According to r²SCAN+rVV10, FrRbNaSb (space group P-3m1) has an effective mass of electrons of 0.16 m0.
According to r²SCAN, tetragonal Ag<sub>2</sub>CdTiS<sub>4</sub> (space group I-42m) has an effective mass of electrons of 1.00 m0.
At the r²SCAN+U level, rhombohedral BiNi<sub>2</sub>ScO<sub>6</sub> (space group R3) shows an effective mass of electrons of 0.58 m0.
At the r²SCAN+rVV10 level, orthorhombic CsNaZrSe<sub>3</sub> (space group Cmcm) shows an effective mass of electrons of 0.61 m0.
At the r²SCAN level, monoclinic Cu<sub>2</sub>SiSe<sub>3</sub> (space group Cc) shows an effective mass of electrons of 0.14 m0.
At the r²SCAN+rVV10 level, hexagonal ordered Ba<sub>0.25</sub>Ca<sub>0.75</sub>S (space group P6<sub>3</sub>/mmc) shows an effective mass of electrons of 0.57 m0.
At the r²SCAN+U level, LiMnVO4 (space group Cmcm) shows an effective mass of electrons of 6.80 m0.
According to r²SCAN, orthorhombic Sr<sub>2</sub>InGaS<sub>5</sub> (space group Cmc2<sub>1</sub>) has an effective mass of electrons of 0.46 m0.
According to r²SCAN+U, Li2Mn3GeO8 (space group C2/m) has an effective mass of electrons of 1.10 m0.
At the r²SCAN level, orthorhombic Ba<sub>4</sub>AlSbO<sub>8</sub> (space group Cmmm) shows an effective mass of electrons of 0.50 m0.
According to r²SCAN+rVV10, tetragonal Rb<sub>2</sub>PaBr<sub>2</sub>Cl<sub>4</sub> (space group I4/mmm) has an effective mass of electrons of 8.00 m0.
At the r²SCAN level, monoclinic Rb<sub>3</sub>HTe<sub>2</sub>O<sub>8</sub> (space group C2/m) shows an effective mass of electrons of 0.63 m0.